Calculated properties

Q: What does LDA give for TaPd₅Si (P4/mmm, #123) (remark: doubtful: it includes the strain energy of another functional's geometry)?
A: The formation energy is -0.55 eV atom⁻¹.

Q: What does HSE06 give for NbWSe₅ (P2₁/m, #11) (remark: doubtful: it includes the strain energy of another functional's geometry)?
A: The formation energy is -0.65 eV atom⁻¹.

Task: estimate the MACE-MPA-0 (machine-learned potential) result for Ti2NbAl (P4/mmm).
Answer: formation energy -0.23 eV atom⁻¹

Q: What does PBEsol give for CsPbSiO3F (P-6m2)?
A: The formation energy is -2.04 eV atom⁻¹.

Task: estimate the r²SCAN result for SnCd₃SSe₃ (I4mm, #107).
Answer: formation energy -0.58 eV atom⁻¹

Task: estimate the r²SCAN result for V₂MoO₈ (C2, #5).
Answer: formation energy -2.32 eV atom⁻¹

Q: What does MACE-MPA-0 (machine-learned potential) give for Ti₂WFe₃ (P4/mmm, #123)?
A: The formation energy is -0.20 eV atom⁻¹.

Q: What does PBEsol give for YPd2Zn3 (P6/mmm)?
A: The formation energy is -0.65 eV atom⁻¹.

Task: estimate the r²SCAN result for ScHf3C2O2 (P3m1).
Answer: formation energy -1.99 eV atom⁻¹

Q: What does optB88-vdW give for CaTeF₆ (C2/m, #12) (remark: doubtful: it includes the strain energy of another functional's geometry)?
A: The formation energy is -2.80 eV atom⁻¹.

Q: What does PET-OMat-S (machine-learned potential) give for Co₄ZnGaN₂ (P6̄m2, #187)?
A: The formation energy is -0.04 eV atom⁻¹.

Q: What does RPA@r2SCAN give for SnHfS₃Te (P3m1, #156)?
A: The formation energy is -1.02 eV atom⁻¹.

Q: What does r2SCAN+SOC give for CdGa₂ (I4/mmm, #139)?
A: The formation energy is 0.13 eV atom⁻¹.

Q: What does PET-OMat-S (machine-learned potential) give for NiAuAgIn₂ (P3m1, #156)?
A: The formation energy is -0.07 eV atom⁻¹.

Q: What does HSE06 give for IrCu4Al5 (C2/m)?
A: The formation energy is -0.39 eV atom⁻¹.

Task: estimate the LDA result for Ni2CuSb (P4/mmm).
Answer: formation energy -0.09 eV atom⁻¹

Task: estimate the HSE06 result for LiNbRhGa (F4̄3m, #216).
Answer: formation energy -0.67 eV atom⁻¹

Task: estimate the MACE-MPA-0 (machine-learned potential) result for 3R-Nb₂CS₂ (remark: doubtful: it includes the strain energy of another functional's geometry).
Answer: formation energy -0.89 eV atom⁻¹

Task: estimate the r2SCAN-L result for VMnCo6 (P-6m2) (remark: doubtful: it includes the strain energy of another functional's geometry).
Answer: formation energy 0.04 eV atom⁻¹

Q: What does r²SCAN give for KAg₂AuS₂ (C2/c, #15)?
A: The formation energy is -0.51 eV atom⁻¹.

Q: What does PBEsol give for MgCdHgS₃ (C222₁, #20)?
A: The formation energy is -0.73 eV atom⁻¹.

Q: What does RPA@r2SCAN give for TiNb₂AlC₃ (R3m, #160) (remark: doubtful: it includes the strain energy of another functional's geometry)?
A: The formation energy is -0.39 eV atom⁻¹.

Q: What does r²SCAN give for Ca₂PtNiO₆ (R3̄, #148) (remark: doubtful: it includes the strain energy of another functional's geometry)?
A: The formation energy is -1.78 eV atom⁻¹.

Task: estimate the PET-OMat-S (machine-learned potential) result for TaRuFeIn (F-43m).
Answer: formation energy -0.14 eV atom⁻¹